Relaxed structures from a DFT study of the gas-phase reaction Si(CH3)2(N(CH3)2)2 + Si(NH2)(OSiH3)3 → Si(CH3)2(NH2)(N(CH3)2) + Si(OSiH3)3(N(CH3)2); second reactant: a molecular model of an amino group on oxide, surface modeled: silicon oxynitride

They can include metastable forms and fragments. Learned potentials proposed many of the starting structures.

The reactants' complex (6 C, 29 H, 3 N, 3 O and 5 Si atoms, singlet), relaxed in ωB97X-D3(BJ):
46
pbc="F F F"
C 1.535 -1.306 -0.146
H 2.125 -0.698 0.562
H 1.462 -0.74 -1.084
H 2.111 -2.232 -0.346
N 0.211 -1.572 0.396
C 0.27 -2.233 1.691
H -0.748 -2.408 2.071
H 0.794 -3.208 1.65
H 0.801 -1.6 2.425
Si -1.078 -2.07 -0.677
C -1.033 -0.951 -2.17
H -1.077 0.112 -1.889
H -1.899 -1.174 -2.814
H -0.123 -1.105 -2.771
C -0.852 -3.85 -1.206
H -0.771 -4.536 -0.349
H -1.675 -4.2 -1.851
H 0.083 -3.934 -1.784
N -2.576 -1.917 0.156
C -3.318 -3.012 0.742
H -4.4 -2.911 0.535
H -3.198 -3.059 1.845
H -2.989 -3.975 0.328
C -2.988 -0.617 0.647
H -2.808 -0.504 1.735
H -2.436 0.186 0.135
H -4.066 -0.45 0.469
N 0.015 1.336 1.32
H -0.106 0.357 1.069
H -0.682 1.678 1.961
Si 0.78 2.402 0.261
O 0.398 2.139 -1.302
Si 1.258 2.134 -2.7
H 0.294 2.107 -3.827
H 2.104 3.351 -2.798
H 2.127 0.931 -2.776
O 2.416 2.272 0.308
Si 3.445 2.138 1.583
H 2.908 2.859 2.766
H 4.746 2.731 1.189
H 3.646 0.709 1.936
O 0.369 3.917 0.703
Si 1.074 5.388 0.535
H 2.436 5.379 1.131
H 0.233 6.385 1.24
H 1.181 5.75 -0.902
